{"compound": "La4YSn3", "space_group": "I4/mcm", "method": "MACE-MPA-0 (machine-learned potential)", "volume [Å³ per atom]": 31.4}
{"compound": "Mn2PdNi9", "space_group": "P4/mmm", "system": "Fe substituting for Mn, 25% Fe", "method": "r2SCAN", "density of states within about 0.4 eV of the Fermi level [states/eV per atom]": 0.789, "spin polarisation near the Fermi level [%]": -55.44, "net spin moment of the cell [μB]": 26.9, "largest spin moment on one atom [μB]": 3.598}
{"compound": "SrTaNO₂", "space_group": "No. 108", "system": "neutral nitrogen monovacancy (VN), 40-atom supercell", "method": "AK13", "remark": "doubtful: the moment doesn't fit the electron count, so bands are partly filled on this k-mesh", "net spin moment of the cell [μB]": 1.222, "largest spin moment on one atom [μB]": 0.086}
{"compound": "Ge₇SbSSe₆Te", "space_group": "No. 1", "system": "near configuration", "method": "r2SCAN+rVV10", "shortest distance between the two Sb atoms [Å]": 3.099}